DFT results

Cs3 Ho1 Sc2 Te6 (space group #12) by r2SCAN+rVV10 → conduction-band effective mass 0.56 mₑ
K3 O3 S1 V1 (space group #11) by r²SCAN → conduction-band effective mass 6.60 mₑ
C6 F5 O1 Tl1 (space group #2) by r2SCAN+rVV10 → conduction-band effective mass 0.71 mₑ
Cl6 Mg1 Sc1 Tl1 (space group #163) by r2SCAN+rVV10 → conduction-band effective mass 5.90 mₑ
F1 Pr1 Se1 (space group #129) by r²SCAN → conduction-band effective mass 0.40 mₑ
CsRbZrCl6 (space group P-31c) by r2SCAN+rVV10 → conduction-band effective mass 19.00 mₑ
Ca1 Ga1 Li1 N2 (space group #14) by r²SCAN → conduction-band effective mass 0.30 mₑ
LiGdRhSb (space group F-43m) by r²SCAN → conduction-band effective mass 0.42 mₑ
Ba11 In1 Sb9 (space group #45) by r2SCAN+rVV10 → conduction-band effective mass 1.90 mₑ
Be1 Hg1 Te2 (space group #8) by r2SCAN+rVV10 → conduction-band effective mass 0.25 mₑ
Ba3In2P4 (space group C2/c) by r2SCAN+rVV10 → conduction-band effective mass 0.71 mₑ
C32H28Cl2CuN4O2 (space group #2) by r2SCAN+rVV10 → conduction-band effective mass 9.80 mₑ
Ba1 Cd1 Cl6 Mg1 (space group #163) by r2SCAN+rVV10 → conduction-band effective mass 0.58 mₑ
Cs2 F1 O3 P1 (space group #62) by r²SCAN → conduction-band effective mass 0.46 mₑ
Cd4 O14 Te4 (space group #2) by r²SCAN → conduction-band effective mass 0.74 mₑ
Al1 N1 Na3 O9 P3 (space group #198) by r²SCAN → conduction-band effective mass 0.52 mₑ